First-principles data

Task: estimate the r2SCAN+rVV10 result for ZrSnSe4 [No. 82] (remark: doubtful).
Answer: harmonic average of the effective mass of holes over crystal directions 0.688 mₑ

Task: estimate the rVV10 result for WMoO6 [Pm] (remark: doubtful).
Answer: harmonic average of the effective mass of holes over crystal directions 1.778 mₑ

Task: estimate the PBE result for PbSbAsO6 [No. 149].
Answer: harmonic average of the effective mass of holes over crystal directions 0.672 mₑ, isotropic shear modulus μ (Hill approximation) 47.44 GPa, aggregate Young's modulus Y (VRH) 123.3 GPa, highest phonon frequency at q = 0 for the cell used in the calculation 653.5 cm^-1, ΔE_mix vs. P-31m PbAs2O6 and P-31m PbSb2O6 12.95 meV per atom and ν (Hill average) 0.300

Q: What does PBEsol give for NaY2CuS4 [Cmcm]?
A: The harmonic average of the effective mass of holes over crystal directions is 0.640 mₑ, the isotropic shear modulus μ (Hill approximation) is 32.21 GPa, the aggregate Young's modulus Y (VRH) is 81.36 GPa and the highest phonon frequency at q = 0 for the cell used in the calculation is 339.9 cm^-1.

Q: What does rev-vdW-DF2 give for a sheet of β-V2O5 [P21/m] (2 layers) (remark: doubtful)?
A: The harmonic average of the effective mass of holes over crystal directions is 3.480 mₑ.

Q: What does r2SCAN+D3(BJ) give for a sheet of ScCl3 [R-3] (1 layer) (remark: doubtful)?
A: The harmonic average of the effective mass of holes over crystal directions is 1.421 mₑ.

Q: What does revTPSS give for ordered Sn0.25Si0.5Ge0.25O2 [No. 6]?
A: The harmonic average of the effective mass of holes over crystal directions is 1.405 mₑ.

Task: estimate the PBEsol+D3 result for t-BaSnF4.
Answer: harmonic average of the effective mass of holes over crystal directions 2.277 mₑ

Q: What does revPBE give for NaCuCo2O4 [No. 2] (remark: doubtful)?
A: The harmonic average of the effective mass of holes over crystal directions is 3.187 mₑ.

Q: What does PBE give for MgCd2Zn3O6 [No. 157]?
A: The harmonic average of the effective mass of holes over crystal directions is 0.437 mₑ, the isotropic shear modulus μ (Hill approximation) is 32.07 GPa, the aggregate Young's modulus Y (VRH) is 87.74 GPa, the highest phonon frequency at q = 0 for the cell used in the calculation is 545.6 cm^-1, the ΔE_mix vs. P3m1 CdZnO2 and P3m1 MgZnO2 is -6.663 meV per atom and the ν (Hill average) is 0.368.

Q: What does PBEsol give for Cd2ZnSeTe2 [No. 44]?
A: The harmonic average of the effective mass of holes over crystal directions is 0.142 mₑ.

Q: What does AM05 give for Sn2GeSiO8 [P-1]?
A: The harmonic average of the effective mass of holes over crystal directions is 1.431 mₑ.